crystal, symmetry, case, functional, remark, top zone-centre optical mode [1/cm]
lithium scandium oxide (LiScO2), "I41/amd, tetragonal", -, PBEsol, without LO-TO splitting, 510
MgZnCo2F10, "C2, monoclinic", -, SevenNet-0 (machine-learned potential), without LO-TO splitting, 462
Li2AuBi, "F-43m, cubic", -, PBEsol, without LO-TO splitting, 290
AgCuPdBi, "F-43m, cubic", -, PBEsol, without LO-TO splitting, 131
GaAl5P3As3, "P3m1, trigonal", -1% (0001) biaxial strain, r²SCAN, without LO-TO splitting, 469
Be3ZnO4, "Amm2, orthorhombic", -, MACE-MPA-0 (machine-learned potential), without LO-TO splitting, 879
NaSr2SiI, P4mm, -1% uniaxial strain along [001], PBEsol, without LO-TO splitting, 292
CoPtNi2Si4, "Pm, monoclinic", -, SevenNet-l3i5 (machine-learned potential), without LO-TO splitting, 383
Ge4WZrO8, "P2/m, monoclinic", -, PET-MAD-S 1.6 (machine-learned potential), without LO-TO splitting, 652
CuZr, "Pm-3m, cubic", +3% (111) biaxial strain, r²SCAN, without LO-TO splitting, 176
HfZrSSe3, "P3m1, trigonal", -, PBE+D3(BJ), without LO-TO splitting, 314
Th2Ge, I4/mcm, -, PET-MAD-S 1.6 (machine-learned potential), without LO-TO splitting, 170